First-principles data

Compound & Theory & Remark & Segregation energy relative to the same defect in bulk NiAl (negative = favourable) [eV] \\
\hline
diffusion of the substitutional Pd–V_Ni complex along the [1-10]-axis Σ3 (112) symmetric tilt grain boundary of NiAl (CsCl type) & DFT (r2SCAN) & not checked against measurements & -0.27 \\